Simulation summary

Formula; Symmetry; System; Functional; Result
Fe3Co2Ni7; Pmmm; -; DFT-PBEsol; "unit cell dimension a 3.455 Å; lattice constant b 3.496 Å; lattice constant c 10.49 Å"
Ti4N; Pm-3m; -; DFT-PBEsol; "unit cell dimension a 4.120 Å; mass density 4.878 g/cm3; mean nearest-neighbour distance 2.231 Å; average distance d_avg from Ti to the 2 nearest atoms 2.273 Å"
Mg2ScPd; Cmcm; zinc incorporated on the magnesium sublattice (Zn_Mg), 1 of 12 replaced; DFT (r2SCAN); "unit cell dimension a 3.915 Å; lattice constant b 9.776 Å; lattice constant c 8.279 Å; ⟨d⟩ from the doped site to its 12 NNs 3.003 Å; volumetric strain based on volume per atom -1.678 %"
InGaPSb; P-4m2; arsenic incorporated on the antimony sublattice (As_Sb) (next to 4 Ga), 1 of 8 replaced; DFT (r2SCAN); "unit cell dimension a 4.220 Å; lattice constant c 12.04 Å; ⟨d⟩ from the doped site to its 4 NNs 2.489 Å; volumetric strain based on volume per atom -1.526 %"